DFT results

wurtzite AlN (P63mc), Ti on Al's site next to Y on Al's site, charge 0, spin 1/2, about Cs symmetry, nucleus: Al with 4 N at 1.87 to 1.91 Å, 2.95 Å from the atom with the most spin, mean of 2 alike by DD-PBE0 on HSE06 geometries (remark: the isotropic part lacks core polarization) → ²⁷Al isotropic hyperfine coupling constant 2.83 MHz, ²⁷Al dipolar hyperfine coupling b (A_∥ = a_iso + 2b) 0.59 MHz
α-Al2O3 (R-3c), Ca on Al's site, charge +2, spin 3/2, about C3 symmetry, nucleus: Al with 6 O at 1.80 to 2.13 Å, 2.13 Å from the atom with the most spin, mean of 3 alike by DD-PBE0 on HSE06 geometries (remark: the ground state is unsure; the isotropic part lacks core polarization) → ²⁷Al isotropic hyperfine coupling constant -9.45 MHz, ²⁷Al dipolar hyperfine coupling b (A_∥ = a_iso + 2b) 0.28 MHz